Simulation summary

zirconium dioxide (#137), -1% [001] uniaxial strain
functional: r²SCAN
mean transverse normal strain: 0.107 %